{"compound": "cubic Co₂WGa", "space_group": "Fm-3m", "method": "r²SCAN", "volume [Å³/atom]": 12.6}
{"compound": "CaY2Te4", "space_group": "P-3m1", "method": "HSE06", "calculated band gap [eV]": 1.78}